First-principles data

Calculations on the Y-Pd-Zn compound YPdZn (space group Pnma) (after r2SCAN structural relaxation, unit cell with b < a < c) with PBEsol + Boltzmann transport with a constant mean free path (remark: the same calculation in r2SCAN missed its lab check; so anisotropic that a polycrystal's value can lie far from the mean) yield a low-field Hall coefficient R0 for H ∥ a at T = 295 K of 1.71 ×10⁻¹⁰ m³/C, a weak-field ordinary Hall coefficient at 295 K with the magnetic field along the b axis of 1.52 ×10⁻¹⁰ m³/C, a low-field ordinary Hall coefficient RH at 295 K for B ∥ c of 2.25 ×10⁻¹⁰ m³/C and an ordinary RH at 295 K (low-field limit, directional average, negative if electron-like) of 1.83 ×10⁻¹⁰ m³/C.

With harmonic transition-state theory on rev-vdW-DF2, we obtain for the elementary step Rh(CH2CHCH)* + * → Rh* + CH2CHCH* on Rh(111) (remark: this method missed its lab check on barriers) a log10 of the forward rate constant in s⁻¹ at 200 °C of 7.2, a log10 of the forward rate constant in s⁻¹ at 300 °C of 8.2, a log10 of the forward rate constant in s⁻¹ at 400 °C of 8.9 and a log10(k_rev/s⁻¹) at 300 °C, per site at unit coverages of 11.6.